Computed values

Calculations on tin-doped Al30Ga18N48 subjected to −1% strain with VASP (PBEsol, Makov-Payne) yield a (+/−) depth of 0.0150 eV and a correlation energy U of 0.0628 eV. With VASP (PBEsol, Makov-Payne), we obtain for C in Al26Ga18B4N48 a (+/−) depth of 0.420 eV and a correlation energy U of 0.256 eV. With VASP (PBEsol, Makov-Payne), we obtain for carbon in Al44Ga4N48 a (+/−) depth of 0.753 eV and a correlation energy U of -0.315 eV. With our DFT code (r²SCAN, Freysoldt), we obtain for selenium-doped Al48N48 subjected to +1.3% strain a (+/−) depth of -0.0404 eV and an optical ionisation energy of 0.563 eV. With HSE (32% exact exchange) with Kumagai-Oba charge correction, we obtain for Si in Al35Ga11B2N48 at −1.5% strain a (+/−) depth of 0.209 eV and an optical ionisation energy of 1.65 eV. Calculations on tin in Al10Ga36In2N48 with HSE (32% exact exchange) with Kumagai-Oba charge correction yield a (+/−) depth of -0.328 eV and a correlation energy U of 0.721 eV. With HSE (32% exact exchange) with Kumagai-Oba charge correction, we obtain for O in Al12Ga36N48 at +1% strain a (+/−) depth of -0.244 eV and a correlation energy U of 0.561 eV. With VASP (PBEsol, Makov-Payne), we obtain for Ge in Al43In5N48 a (+/−) depth of -0.157 eV and a correlation energy U of 0.407 eV. Calculations on selenium-doped Al18Ga28B2N48 subjected to −1% strain with VASP (PBEsol, Makov-Payne) yield a (+/−) depth of -0.350 eV and an optical ionisation energy of 0.408 eV. Calculations on carbon-doped Al45In3N48 subjected to +2% strain with HSE (32% exact exchange) with Kumagai-Oba charge correction yield a (+/−) depth of 1.67 eV and a correlation energy U of 1.23 eV. Calculations on Ge in Al24Ga24N48 with VASP (PBEsol, Makov-Payne) yield a (+/−) depth of -0.525 eV and an optical ionisation energy of 1.08 eV. Calculations on sulfur in Al43Ga5N48 with VASP (PBEsol, Makov-Payne) yield a (+/−) depth of -0.233 eV and an optical ionisation energy of 0.876 eV.